formula	space group	theory	result
N1 Pt1 Zr2	Cmcm	r²SCAN	Fermi-level density of states g(E_F) in the presence of SOC 0.67 per eV per atom; cohesive energy including spin-orbit coupling 6.74 eV atom⁻¹
KTaSe3	P63mc	r2SCAN+rVV10	Fermi-level density of states g(E_F) in the presence of SOC 0.11 per eV per atom
Ga2 In1 Sn2	I4/mmm	r²SCAN	Fermi-level density of states g(E_F) in the presence of SOC 0.34 per eV per atom
Mo5 Ta1 W4	P4/mmm	r²SCAN	Fermi-level density of states g(E_F) in the presence of SOC 0.47 per eV per atom
MnIr4Al3	Pmmm	r²SCAN	Fermi-level density of states g(E_F) in the presence of SOC 0.22 per eV per atom; cohesive energy including spin-orbit coupling 5.83 eV atom⁻¹
HfTi2InN	P4/mmm	r²SCAN	Fermi-level density of states g(E_F) in the presence of SOC 0.49 per eV per atom
Au1 Fr3 Po1	P63/m	r2SCAN+rVV10	Fermi-level density of states g(E_F) in the presence of SOC 0.14 per eV per atom
Ag1 Br12 Sn3 Tl4	Im-3m	r2SCAN+rVV10	Fermi-level density of states g(E_F) in the presence of SOC 0.18 per eV per atom